First-principles data

According to r²SCAN-D4/SMD//B3LYP-D4, aqueous-phase Ge–Si bond scission by HF$_{2}$⁻ in the Ge(OSiH$_{3}$)(SiH$_{3}$)$_{2}$-SiH$_{3}$ model cluster for SiGe under native oxide (3 further explicit waters, etchant at 1 mol/L, associative path) (remark: this method missed its lab check; ωB97M-V's barriers for Ge and SiGe are far above those from measured etch rates) has a ΔG‡ at 25 °C (maximum rise in G from the reactants or any prior minimum) of 142.2 kJ mol⁻¹ and a log10 k (Eyring, per bond, k in s⁻¹, 25 °C, 1 M etchant) of -12.1.
At the r²SCAN-D4/SMD//B3LYP-D4 level, Ge–Si bond oxidation in Ge(SiH$_{3}$)(OH)$_{2}$-SiH$_{3}$ (SiGe cluster model) by aqueous H$_{2}$SO$_{5}$ (3 further explicit waters, etchant at 1 mol/L, its parts already together, multistep oxidation) (remark: this method missed its lab check; a lower path may exist; ωB97M-V's barriers for Ge and SiGe are far above those from measured etch rates) shows a ΔG‡ at 25 °C (maximum rise in G from the reactants or any prior minimum) of 51.3 kJ mol⁻¹ and a base-10 logarithm of the per-bond Eyring rate in s⁻¹ at 25 °C and a pre-associated etchant concentration of 1 mol L⁻¹ of 3.8.
According to LC-ωPBE-D3(BJ)/SMD//B3LYP-D4, the aqueous Si(OSiH$_{3}$)$_{2}$(OH)-OSiH$_{3}$ + H$_{2}$O$_{2}$ reaction (Si–O cleaved, etchant O–O bond preserved, SiO$_{2}$ cluster model) (3 further explicit waters, etchant at 1 mol/L, associative path) (remark: this method missed its lab check) has a ΔG‡ at 25 °C (maximum rise in G from the reactants or any prior minimum) of 92.3 kJ mol⁻¹ and a log10 k (Eyring, per bond, k in s⁻¹, 25 °C, 1 M etchant) of -3.4.
At the ωB97M-V/C-PCM//B3LYP-D4 level, the aqueous cleavage of the Al-O bond of Al(OH)2(H2O)-OSi(OH)3 (a cluster model of a silicate of Al) by acetic acid (3 further explicit waters, etchant at 1 mol/L, a path on which the metal first binds the new group) (remark: this method missed its lab check; the metal has fewer neighbors than in many solids, so may react far more easily than its film; the metal may hold too few waters; ωB97M-V's barriers on metals are below measured ones; forms with a further bridge, which can be much lower, were left out) shows an effective activation Gibbs energy at 25 °C (maximum rise above the lowest preceding minimum, reactants and off-path minima included) of 45.6 kJ mol⁻¹ and a log10 k (Eyring, per bond, k in s⁻¹, 25 °C, 1 M etchant) of 4.8.
At the LC-ωPBE-D3(BJ)/SMD//B3LYP-D4 level, aqueous Ga-As scission with HCl as the etching species (GaCl$_{2}$(H$_{2}$O)-AsH$_{2}$ cluster for GaAs) (3 further explicit waters, etchant at 1 mol/L, its parts already together, an alternative to the lowest path found, a path on which the metal first binds the new group) (remark: this method missed its lab check; the vibrations don't confirm a saddle; the metal has fewer neighbors than in many solids, so may react far more easily than its film; the metal may hold too few waters; ωB97M-V's barriers on metals are below measured ones) shows a ΔG‡ at 25 °C (maximum rise in G from the reactants or any prior minimum) of 25.4 kJ mol⁻¹.
According to r²SCAN-D4/SMD//B3LYP-D4, the aqueous cleavage of the Si-O bond of Si(CH3)(OH)2-OSiH3 (a cluster model of a low-k organosilicate) by HF2⁻ with NH4⁺ (3 further explicit waters, etchant at 1 mol/L, its parts already together, associative path) (remark: this method missed its lab check) has a ΔG‡ at 25 °C (maximum rise in G from the reactants or any prior minimum) of 60.7 kJ mol⁻¹ and a base-10 logarithm of the per-bond Eyring rate in s⁻¹ at 25 °C and a pre-associated etchant concentration of 1 mol L⁻¹ of 2.2.
At the ωB97M-V/SMD//B3LYP-D4 level, the aqueous cleavage of the Ge-O bond of Ge(OH)2F-OSiH3 (a cluster model of SiGe's oxide) by H2O2 (keeping its O-O bond) (3 further explicit waters, etchant at 1 mol/L, associative path) (remark: this method missed its lab check) shows a ΔG‡ at 25 °C (maximum rise in G from the reactants or any prior minimum) of 51.8 kJ mol⁻¹, a log10 k (Eyring, per bond, k in s⁻¹, 25 °C, 1 M etchant) of 3.7 and a log10 k$_{Eyring}$ (second order, per bond, k in L mol⁻¹ s⁻¹, dilute limit, 25 °C) of 3.7.
According to r²SCAN-D4/SMD//B3LYP-D4, the aqueous cleavage of the Al-O bond of Al(OH)F(H2O)-OAl(OH)2(H2O) (a cluster model of Al2O3) by HF (3 further explicit waters, etchant at 1 mol/L, a path on which the metal first binds the new group) (remark: this method missed its lab check; the metal has fewer neighbors than in many solids, so may react far more easily than its film; the metal may hold too few waters; ωB97M-V's barriers on metals are below measured ones; forms with a further bridge, which can be much lower, were left out) has a ΔG‡ at 25 °C (maximum rise in G from the reactants or any prior minimum) of 60.1 kJ mol⁻¹ and a log10 k (Eyring, per bond, k in s⁻¹, 25 °C, 1 M etchant) of 2.3.
At the r²SCAN-D4/SMD//B3LYP-D4 level, the aqueous cleavage of the Si-O bond of Si(OH)3-OSiH3 (a cluster model of SiO2) by water (helped by acetic acid) (3 further explicit waters, etchant at 1 mol/L, an alternative to the lowest path found, associative path) (remark: this method missed its lab check) shows a ΔG‡ at 25 °C (maximum rise in G from the reactants or any prior minimum) of 71.4 kJ mol⁻¹.
According to LC-ωPBE-D3(BJ)/SMD//B3LYP-D4, Si-Si bond breaking by HF in the presence of H$_{3}$O⁺ in water for silicon modeled as a SiH$_{2}$(SiH$_{3}$)-SiH$_{3}$ cluster (3 further explicit waters, etchant at 1 mol/L, its parts already together, direct path with no adduct) (remark: this method missed its lab check) has a ΔG‡ at 25 °C (maximum rise in G from the reactants or any prior minimum) of 150.4 kJ mol⁻¹ and a base-10 logarithm of the per-bond Eyring rate in s⁻¹ at 25 °C and a pre-associated etchant concentration of 1 mol L⁻¹ of -13.6.
According to LC-ωPBE-D3(BJ)/SMD//B3LYP-D4, the aqueous cleavage of the Ge-H bond of GeH2(GeH3)-H (a cluster model of germanium) by OH⁻ (3 further explicit waters, etchant at 1 mol/L, direct path with no adduct) (remark: this method missed its lab check; rough, as its top isn't a saddle; ωB97M-V's barriers for Ge and SiGe are far above those from measured etch rates) has a ΔG‡ at 25 °C (maximum rise in G from the reactants or any prior minimum) of 132.3 kJ mol⁻¹ and a log10 k (Eyring, per bond, k in s⁻¹, 25 °C, 1 M etchant) of -10.4.
According to ωB97M-V/C-PCM//B3LYP-D4, hydrolytic cleavage of the scandium–oxygen bond of the Sc$_{2}$O$_{3}$ model compound ScF$_{2}$(H$_{2}$O)-OSc(OH)$_{2}$(H$_{2}$O) by H2O in an aqueous medium (3 further explicit waters, in pure water, hydrolysis) (remark: this method missed its lab check; the metal has fewer neighbors than in many solids, so may react far more easily than its film; the metal may hold too few waters; ωB97M-V's barriers on metals are below measured ones; forms with a further bridge, which can be much lower, were left out) has a ΔG‡ at 25 °C (maximum rise in G from the reactants or any prior minimum) of 60.0 kJ mol⁻¹ and a log₁₀(k$_{TST}$/s⁻¹) per bond (pure H₂O, 25 °C) of 2.3.
At the LC-ωPBE-D3(BJ)/SMD//B3LYP-D4 level, the aqueous cleavage of the Si-N bond of Si(NHSiH3)2(NH2)-NH2 (a cluster model of silicon nitride) by HF (3 further explicit waters, etchant at 1 mol/L, an alternative to the lowest path found, associative path) (remark: this method missed its lab check; ωB97M-V's Si-N barriers are far below those from measured etch rates) shows a ΔG‡ at 25 °C (maximum rise in G from the reactants or any prior minimum) of 23.7 kJ mol⁻¹.
At the PBE0-D3(BJ)/SMD//B3LYP-D4 level, Si-N bond breaking by HF$_{2}$⁻(aq) in SiBN modeled as a Si(NH$_{2}$)$_{3}$-NHBH$_{2}$ cluster (3 further explicit waters, etchant at 1 mol/L, an alternative to the lowest path found, associative path) (remark: this method missed its lab check; ωB97M-V's Si-N barriers are far below those from measured etch rates) shows a ΔG‡ at 25 °C (maximum rise in G from the reactants or any prior minimum) of 97.9 kJ mol⁻¹.
At the PBE0-D3(BJ)/SMD//B3LYP-D4 level, the aqueous cleavage of the Ga-O bond of GaF2(H2O)-OGa(OH)2(H2O) (a cluster model of Ga2O3) by F⁻ (3 further explicit waters, etchant at 1 mol/L, a path on which the metal first binds the new group) (remark: this method missed its lab check; the metal has fewer neighbors than in many solids, so may react far more easily than its film; the metal may hold too few waters; ωB97M-V's barriers on metals are below measured ones; forms with a further bridge, which can be much lower, were left out) shows a ΔG‡ at 25 °C (maximum rise in G from the reactants or any prior minimum) of 26.7 kJ mol⁻¹ and a log10 k (Eyring, per bond, k in s⁻¹, 25 °C, 1 M etchant) of 8.1.
At the ωB97M-V/C-PCM//B3LYP-D4 level, aqueous-phase H$_{2}$O$_{2}$ oxidation of the Si-H bond in SiH$_{2}$F-H (3 further explicit waters, etchant at 1 mol/L, multistep oxidation) (remark: this method missed its lab check) shows a ΔG‡ at 25 °C (maximum rise in G from the reactants or any prior minimum) of 101.4 kJ mol⁻¹ and a log10 k (Eyring, per bond, k in s⁻¹, 25 °C, 1 M etchant) of -5.0.